At the r2SCAN+SOC level, Al substituting for Pt in Rh2Pt (P-3m1) (1 in 9) (remark: doubtful: it includes the strain energy of another functional's geometry) shows a substitution energy E_sub of -2.50 eV.
According to TASK, the neutral V_Fe defect in cubic Al1 Fe1 Ru1 Ta1 (F-43m) (32-atom cell) (remark: doubtful: the moment doesn't fit the electron count, so bands are partly filled on this k-mesh) has a total magnetization of the cell of 0.593 μ_B and a max. atomic spin moment ms of 1.081 μ_B.
At the LDA level, In6GaSn2 (C2/m) shows a mean atomic volume of 24.3 A^3/atom.
According to N12-SX, a thin (001)-oriented layer of As1 Sc1 (about 14 Å thick, with Lu for the outermost Sc) (remark: doubtful) has a work function φ of 3.96 eV.
At the PET-OMat-S (machine-learned potential) level, monoclinic Co3 Mn1 Ni6 (P2_1/m) shows a bulk modulus of 182 GPa.
According to r2SCAN, cubic Al3 Au4 Ga1 Zr4 (P-43m) has a VRH shear modulus G of 58.71 GPa, an isotropic Young's modulus in the Voigt–Reuss–Hill (VRH) scheme of 152.7 GPa, an energy relative to the composition-weighted average of ZrAuGa and ZrAuAl in their F-43m forms of -0.288 meV atom⁻¹, a Poisson's ratio (Voigt–Reuss–Hill average) of 0.301, a longitudinal sound speed in the polycrystalline material of 4.862 km/s and a vt (polycrystal) of 2.595 km/s.
According to AM05, monoclinic Au1 Cu17 Pt3 Zn3 (C2) has a density of states N(E) averaged over approximately EF ± 0.4 eV of 0.346 states/eV per atom.
At the HSE06 level, the (010) surface of Y3Ag2Si4 (C2/m) (8.4 Å film) shows a work function φ of 3.54 eV.
According to HISS, a (100)-oriented tetragonal Br1 Cl5 Cs2 Ge1 surface (I4mm) (11.0 Å film) (remark: doubtful: it includes the strain energy of another functional's geometry) has a surface energy γ of 0.10 J/m2.
At the SevenNet-0 (machine-learned potential) level, tetragonal Se4 Sn1 Y5 (I4/m) (remark: without LO-TO splitting) shows a highest phonon wavenumber at q = 0 (without LO–TO splitting) of 200 cm^-1.
At the rVV10 level, a sheet of Ag2BrCl3 (Pm) (3 layers) shows an energy of cleavage of 0.36 J/m2.
According to mBEEF, C substituting for N (site 4 of 4) in Ta4Nb3N7 (P-6m2) (3.57% C) (remark: doubtful) has a total magnetization of the cell of 0.153 μ_B and a max. atomic spin moment ms of 0.012 μ_B.